DFT results

[HSE06 on r2SCAN geometries] amorphous multicomponent oxide with In, Ga and Zn cations in a mole ratio of 1:1:4, O atom (bonded to 1 Ga and 2 Zn; 2.91 Å from the defect) at an O vacancy holding two H (charge +2; as one H on metal and a hydroxyl; the missing O was bonded to 2 Ga and 1 Zn; nearest metals Ga at 1.8 Å, Zn at 1.9 Å, Ga at 2.0 Å, Ga at 3.2 Å and Ga at 3.4 Å) (remark: such values missed their lab check; a learned potential made the glass; the sign means little, as η is near 1): ¹⁷O quadrupole coupling constant (C_Q) = -4.47 MHz
[DFT (r2SCAN)] InGaZnO4 (P2/m), Hg on Ga's site, with its cations ordered, in its lowest form at each charge (remark: the supercell may bias an open shell's anisotropy; not checked against measurements): rate of change of formation energy with (001) in-plane biaxial tensile strain at charge 0 = -132 meV/%, dE_f/dε (uniaxial stress ∥ [100], tensile ε > 0, q = 0) = -30 meV/%
[LAK + defect scattering theory] iridium monosilicide (Pnma, No. 62), Ir interstitial (Ir(i)) (remark: not checked against measurements; the crystal distorts easily, so it may depend on the cell; only the initial slope, as a whole at.% may add far less; may depend on the cell's size; may not be converged with the cell's size): isotropic average of the dilute-limit defect resistivity per at.% = 215 μΩ cm per at.%
[hybrid DFT (HSE06)] InAl7N8 (Cm, No. 8), Cr at the In position (Cr(In)), alloy with an ordered atomic arrangement (remark: this method missed its lab check): minimum stable charge state = -1 e